According to DD-r²SCAN + one-dimensional multiphonon theory with HSE06 coupling, Ga on In's site next to a vacancy of In in bixbyite In2O3 (space group Ia-3) (on the In site with 6 O neighbours at a mean 2.19 Å and the In site with 6 O neighbours at a mean 2.19 Å, net spin 1 μB at charge 0 and 0 μB at charge -1) (remark: such values missed their lab check badly, and real capture can be far faster) has a direct nonradiative multiphonon electron capture cross section at T = 300 K, initial charge state 0 of 2.9e-17 cm².
According to HSE06 + one-dimensional multiphonon theory, an Al vacancy defect (Vac_{Al}) in theta-Al2O3 (Al site with O coordination number 4 and average bond distance 1.77 Å, supercell moment 3 μB for charge 0, 2 μB for charge -1) (remark: the spin is unsure; from an extrapolated curve; near or past the s-wave limit, so it only shows fast capture; such values missed their lab check badly, and real capture can be far faster) has a hole trapping cross-section at 300 K, direct multiphonon mechanism, trap charge -1 before capture of 4.2e-13 cm², a hole trapping cross-section at 150 K, direct multiphonon mechanism, trap charge -1 before capture of 8.8e-13 cm², a hole trapping cross-section at 450 K, direct multiphonon mechanism, trap charge -1 before capture of 2.5e-13 cm², a direct multiphonon rate coefficient for hole capture at T = 300 K into the defect with initial charge q = -1 of 1.9e-06 cm³/s and an Ea(σp) near 300 K, q = -1 before capture of -0.03 eV.
According to HSE06 + one-dimensional multiphonon theory, Rh replacing Ge (Rh_{Ge}) in tetragonal GeO2 (net magnetization 2 μB (q = +1), 1 μB (q = 0)) (remark: other routes probably dominate; such values missed their lab check badly, and real capture can be far faster) has a hole trapping cross-section at 300 K, direct multiphonon mechanism, trap charge 0 before capture of 5.4e-20 cm², a hole trapping cross-section at 150 K, direct multiphonon mechanism, trap charge 0 before capture of 8e-20 cm², a hole trapping cross-section at 450 K, direct multiphonon mechanism, trap charge 0 before capture of 4.1e-20 cm², a direct multiphonon rate coefficient for hole capture at T = 300 K into the defect with initial charge q = 0 of 5.6e-13 cm³/s and an Ea(σp) near 300 K, q = 0 before capture of -0.02 eV.
According to HISS + one-dimensional multiphonon theory with HSE06 coupling, Au on Si's site next to interstitial Mn in diamond cubic Si (space group Fd-3m) (net spin 3 μB at charge +1 and 4 μB at charge 0) (remark: may be a broken-symmetry spin state; from an extrapolated curve; other routes probably dominate; such values missed their lab check badly, and real capture can be far faster) has a hole trapping cross-section at 300 K, direct multiphonon mechanism, trap charge 0 before capture of 1.8e-20 cm².